First-principles data

Compound	Space group	Case	Method	Remark	Result	experiment
SnSi2CGe2	P3m1, No. 156	substitutional Sb impurity at the Ge site (Sb_{Ge}) (next to 3 Si and 1 Sn), 1/8 substitution	GGA-PBEsol	-	a 3.827 Å; lattice parameter c 9.400 Å; ⟨dNN⟩ (dopant site, 4-fold coordination) 2.608 Å; relative change in volume per atom 2.081 %	-
antifluorite disodium selenide(110) surface	Fm-3m, No. 225	film thickness 14.5 Å	MS2	doubtful: it includes the strain energy of another functional's geometry	surface energy per unit area 0.36 J/m2	-
Ba2LaPO6	Fm-3m, No. 225	-	revPBE	-	formation energy per atom -2.47 eV per atom	-
Zn2STe	R3m	-	PBE+D3	-	theoretical largest gap near EF 0.300 eV; theoretical ε(lowest unoccupied) − ε(highest occupied) 0.300 eV	ZnS0.5Te0.5 (alloy): band gap = 2.36 eV
SiGe(100) surface	Imm2, No. 44	7.9 Å thick hydrogen-passivated film	HSE06@PBE	-	theoretical band gap 1.88 eV	Si0.5Ge0.5 (alloy, amorphous): optical gap = 1.45 eV (film, hydrogenated a-Si,Ge:H, about 50 at.% Ge, glow discharge, Tauc plot)
C16 Al2Cu(101) surface	-	film thickness 9.4 Å	GGA-PBEsol	-	surface energy per unit area 1.33 J/m2	-
ZrTi2N3	P-3m1, No. 164	neutral N vacancy (V_{N}) (next to 3 Ti and 3 Zr), 24-atom cell, μi = μi(pure element)	MACE-MPA-0 (machine-learned potential)	-	E_form 2.80 eV	-
WSeTe	P-3m1	sheet, 4 layers	r²SCAN	-	ionisation energy 3.59 eV	-